Calculated properties

According to r2SCAN meta-GGA, K2SnF6 (potassium tin fluoride) [P-3m1] has a 2p orbital population per F atom (occupied states) of 5.7 and an occupied F 2p band center relative to the valence band maximum of -0.99 eV. At the HSE06 hybrid DFT level, ordered Hf0.5Ti0.5Si [Pmc21] shows a theoretical energy band gap of 0.00 eV. At the r²SCAN+rVV10 shifted to the HSE06 gap level, Rb2FeCrSe4 (rubidium iron chromium selenide) [Fddd] shows a zero-frequency electronic refractive index of 2.36, an electronic part of the relative permittivity (εel) of 5.55, a 589 nm refractive index of 2.46, a zero-frequency electronic birefringence Δn(0) of 0.384, a refractive-index anisotropy at 589 nm of 1.360 and a direct absorption edge (α = 1 μm⁻¹) of 1.79 eV. At the r2SCAN meta-GGA level, Er10Ru10C19 (erbium ruthenium carbide) [Cm] shows a rigidity modulus of 110 GPa, a Young's modulus (Y) of 280 GPa, a lateral contraction ratio ν of 0.27, a mass density of 9.93 g/cm^3, a bulk modulus under hydrostatic loading of 200 GPa and a universal elastic anisotropy index of 0.12.